{"compound": "AgPN₂", "space_group": "I4̄2d", "method": "GGA-PBEsol", "static dielectric constant": 11.5}
{"compound": "NaLiRaSnSe₄", "space_group": "I4̄", "method": "r2SCAN meta-GGA", "static dielectric constant": 9.6}
{"compound": "MgHgS2", "space_group": "R-3m", "system": "+1% biaxial strain in the (0001) plane", "method": "GGA-PBEsol", "static dielectric constant": 8.6}
{"compound": "ilmenite-type ZnTiO3", "space_group": "R-3", "system": "+2.4% biaxial strain in the (0001) plane", "method": "r2SCAN+D3(BJ)-ATM", "static dielectric constant": 28.4, "observed": "unstrained ZnTiO3 (R-3): static permittivity 19 (microwave dielectric resonator)"}
{"compound": "Li₄CuNBrCl", "space_group": "Imm2", "method": "GGA-PBEsol", "remark": "doubtful", "static dielectric constant": 9.4}
{"compound": "Na₄SiCN₄", "space_group": "C2/m", "method": "GGA-PBEsol", "remark": "doubtful", "static dielectric constant": 9.8}
{"compound": "aluminum orthoniobate", "space_group": "F4̄3m", "method": "r2SCAN meta-GGA", "static dielectric constant": 3.8, "observed": "AlNbO4 (C2/m): static permittivity 12 (ceramic, at microwave frequency)"}
{"compound": "Li₂CdSiS₃Te", "space_group": "Cm", "method": "GGA-PBEsol", "static dielectric constant": 8.7}
{"compound": "Ba2ZnO2Br2", "space_group": "C2/m", "method": "r2SCAN meta-GGA", "static dielectric constant": 10.7}
{"compound": "CsLiTe", "space_group": "P6̄m2", "method": "GGA-PBEsol", "static dielectric constant": 8.1}
{"compound": "aluminum monophosphide", "space_group": "P4₂/mnm", "system": "-3% biaxial strain in the (100) plane", "method": "r2SCAN+D3(BJ)-ATM", "static dielectric constant": 9.5, "observed": "unstrained AlP (F-43m): static permittivity 9.8 (300 K)"}
{"compound": "BaHOBr", "space_group": "P6₃mc", "method": "SG4", "static dielectric constant": 7.6}